Task: estimate the r2SCAN-D4//ωB97X-D3(BJ) result for gaseous GeH(GeH3) (name: (germyl)hydridogermanium) (remark: not checked against measurements).
Answer: IE_ad 8.14 eV, EA_v 1.66 eV, EA_adiab 1.80 eV and negative-ion vertical detachment energy 1.84 eV

Task: estimate the CCSD(T)//ωB97X-D3(BJ) result for gaseous C5Me5 (name: pentamethylcyclopentadienyl radical).
Answer: IE_ad 6.98 eV and EA_adiab 1.32 eV

Q: What does B2GP-PLYP-D3(BJ)//ωB97X-D3(BJ) give for gaseous MnI(CO)5 (name: pentacarbonyliodomanganese) (remark: not checked against measurements; the double hybrid and the other functionals disagree)?
A: The IE_ad is 9.39 eV.

Task: estimate the B2GP-PLYP-D3(BJ)//ωB97X-D3(BJ) result for gaseous MnBr(CO)3 (name: bromotricarbonylmanganese) (remark: not checked against measurements).
Answer: IE_ad 7.68 eV

Task: estimate the r2SCAN-D4//ωB97X-D3(BJ) result for gaseous OsOCl (name: chlorooxoosmium) (remark: not checked against measurements; a ground state's spin is unsure).
Answer: IE_ad 9.16 eV

Task: estimate the ωB97M-V//ωB97X-D3(BJ) result for gaseous GaH2(CO) (name: carbonyldihydridogallium) (remark: not checked against measurements).
Answer: IE_ad 6.67 eV

Q: What does B2GP-PLYP-D3(BJ)//ωB97X-D3(BJ) give for gaseous MoCl(NMe2) (name: chloro(dimethylamido)molybdenum) (remark: not checked against measurements)?
A: The IE_ad is 6.87 eV.

Q: What does B2GP-PLYP-D3(BJ)//ωB97X-D3(BJ) give for gaseous Al(NEt2) (name: (diethylamido)aluminium) (remark: not checked against measurements)?
A: The IE_ad is 7.56 eV.

Q: What does ωB97M-V//ωB97X-D3(BJ) give for gaseous Ga(SMe) (name: (methanethiolato)gallium) (remark: not checked against measurements)?
A: The IE_ad is 8.23 eV.

Task: estimate the ωB97M-V//ωB97X-D3(BJ) result for gaseous Hf(CF3)(OMe)2 (name: dimethoxo(trifluoromethyl)hafnium) (remark: not checked against measurements).
Answer: first adiabatic ionization energy (cation relaxes to a rearranged structure) 4.75 eV

Q: What does CCSD(T)//ωB97X-D3(BJ) give for gaseous CClI2 (name: chlorodiiodomethyl radical)?
A: The IE_ad is 7.61 eV.

Q: What does ωB97M-V//ωB97X-D3(BJ) give for gaseous IrO2I2 (name: diiododioxoiridium) (remark: not checked against measurements)?
A: The first adiabatic ionization energy (cation relaxes to a rearranged structure) is 8.71 eV and the EA_adiab is 4.06 eV.

Task: estimate the ωB97M-V//ωB97X-D3(BJ) result for gaseous SiCl(AsH3) (name: (arsine)chlorosilicon) (remark: not checked against measurements).
Answer: IE_ad 6.41 eV

Task: estimate the PBE0-D3(BJ)//ωB97X-D3(BJ) result for gaseous NiF(acac) (name: (acetylacetonato)fluoronickel) (remark: not checked against measurements; a ground state's spin is unsure).
Answer: IE_ad 8.78 eV

Q: What does ωB97M-V//ωB97X-D3(BJ) give for gaseous CH3CClCH3 (remark: not checked against measurements)?
A: The IE_ad is 7.11 eV.

Task: estimate the r2SCAN-D4//ωB97X-D3(BJ) result for gaseous PhOMe (name: anisole).
Answer: IE_ad 7.95 eV